Computed values

| Compound | Symmetry | Case | Theory | Remark | Isotropic ¹¹⁹Sn hyperfine coupling a [MHz] | Axial ¹¹⁹Sn hyperfine coupling b (A∥ = a + 2b) [MHz] |
|---|---|---|---|---|---|---|
| rutile SnO$_{2}$ | P4$_{2}$/mnm, #136 | pair made of a Zn-on-Sn substitution and a Nb-on-Sn substitution, charge +1, spin 1, about C1 symmetry, nucleus: Sn with 6 O at 2.02 to 2.21 Å, 3.69 Å from the atom with the most spin | DD-PBE0 on HSE06 geometries | the isotropic part lacks core polarization | 59.3 | 3.05 |
| monoclinic HfO$_{2}$ | - | pair made of a Sn-on-Hf substitution and a N-on-O substitution, charge 0, spin 1/2, on the O site with 3 Hf at a mean 2.08 Å, about C1 symmetry, nucleus: Sn with 5 O at 2.03 to 2.15 Å and 1 N at 2.06 Å, part of the defect, 2.06 Å from the atom with the most spin | PBEsol on HSE06 geometries | this charge is never the stable one; the isotropic part lacks core polarization | 471 | 7.81 |
| α-quartz SiO2 | P3221 | As on Si's site next to Sn on Si's site, charge 0, spin 1/2, about C1 symmetry, nucleus: Sn with 4 O at 1.90 to 1.93 Å, part of the defect, 3.25 Å from the atom with the most spin | r2SCAN on HSE06 geometries | this charge is never the stable one; the isotropic part lacks core polarization | -52.0 | -1.27 |